DFT results

With HSE06 hybrid DFT, we obtain for RbCsZn2AsP (space group C2/m) a mean interatomic distance between phosphorus and its 3 nearest neighbouring atoms of 2.382 Å and a mean interatomic distance between arsenic and its 3 nearest neighbouring atoms of 2.464 Å.

With r2SCAN meta-GGA, we obtain for CuRhAl2 (space group P4/mmm) (remark: doubtful: the cell and its end members may not have kept one structure) a ΔH_mix relative to RhAl (Pm-3m) and CuAl (Pm-3m) of -24.42 meV/atom.

With HSE06 hybrid DFT, we obtain for ScNb2Si2 (space group P4/mbm) a calculated electronic band gap of 0.00 eV.

With HSE12s, we obtain for GeSi4C (space group Cm) an electronic density of states near the Fermi level (within about 0.4 eV) of 0.054 states/eV per atom.

Calculations on FePd3 (space group R-3m) with HISS yield a net magnetic moment μ of 1.14 μB/atom. In experiments on FePd3 (phase not stated), the saturation moment per atom is 1.09 μB (atomically ordered, extrapolated to 0 K and infinite field, magnetic induction).

With r2SCAN meta-GGA, we obtain for KAgH3 (space group I4/mmm) an orientationally averaged effective hole mass (harmonic average) of 0.206 m_e and a highest zone-center phonon frequency of the computed cell of 1465 cm-1.

With r2SCAN+D4, we obtain for SrCu2O2 (space group I41/amd) (+0.8% [110] uniaxial strain) (remark: doubtful: the differences between the cells may be largely numerical noise or rounding) a one-third of the trace of the high-frequency dielectric tensor of 5.581.

Calculations on Ti5Si (space group R32) with r2SCAN+D3(BJ)-ATM yield a calculated electronic band gap of 0.00 eV.

With DFT (PBEsol), we obtain for antiperovskite Sr3SnO (space group Pm-3m) (-0.8% [001] uniaxial strain) an atomic volume of 26.3 Å^3/atom.

With PET-MAD-S 1.6+D3(BJ) (machine-learned potential), we obtain for barium pyrovanadate (space group C2/m) (remark: without LO-TO splitting) a maximum zone-center phonon frequency (no LO-TO splitting) of 898 cm-1.

Calculations on Cs2SrZn2Se2S2 (space group C2/m) with DFT (PBEsol) yield an atomic volume of 28.6 Å^3/atom.

Calculations on Ag3VTe4 (space group P-43m) with DFT (PBEsol) (remark: doubtful) yield a static relative permittivity of 10.6.

With HSEsol, we obtain for CoAuSn4 (space group P4/mmm) a calculated electronic band gap of 0.00 eV.

With DFT (PBEsol), we obtain for MoNi2Al (space group P4/mmm) an electronic density of states near the Fermi level (within about 0.2 eV) of 0.852 states/eV per atom, a GH of 98.78 GPa, an E_VRH of 256.9 GPa, a C11 of 340.0 GPa, a C12 of 129.6 GPa and a C13 of 182.4 GPa.

With DFT (PBEsol), we obtain for CsKLiBi (space group R3m) (remark: doubtful: two programs disagree under PBEsol) an atomic volume of 42.2 Å^3/atom.

Calculations on Ti2AgCuAl2 (space group P-6m2) with EAM (force field) (remark: doubtful: it relaxed to a cell whose proportions differ from the given one's by over 8%) yield an atomic volume of 17.1 Å^3/atom.

Calculations on BeZnCdTe3 (space group Cc) with SevenNet-0 (machine-learned potential) yield a bulk modulus of 43 GPa.

With rVV10, we obtain for Bi2STeCl2 (space group P3m1) (+1% [0001] uniaxial strain) (remark: without LO-TO splitting) a maximum zone-center phonon frequency (no LO-TO splitting) of 237 cm-1.

With HSE06 hybrid DFT, we obtain for BaGe2Te3 (space group P-3m1) an atomic volume of 31.8 Å^3/atom.

Calculations on Cu3AuAl4 (space group P4/mmm) with HSE06 hybrid DFT yield a calculated electronic band gap of 0.00 eV.

Calculations on InGaAl2Sb4 (space group P-4m2) with WC yield a calculated direct band gap of 0.399 eV.

With DFT-LDA, we obtain for ordered Zr0.5Hf0.5N (space group P-6m2) (remark: doubtful) an average band velocity magnitude at EF of 4.892 10⁵ m/s.

With r2SCAN meta-GGA, we obtain for YNbGe (space group P4/nmm) (remark: doubtful: the cell is unstable against strain in DFT) a C11 of 128.2 GPa, a C12 of 136.3 GPa, a C13 of 63.02 GPa, a C33 of 187.9 GPa and a C44 of 66.21 GPa.

Calculations on RuNiCuAl3 (space group P4mm) with r2SCAN meta-GGA (remark: without LO-TO splitting) yield a maximum zone-center phonon frequency (no LO-TO splitting) of 370 cm-1.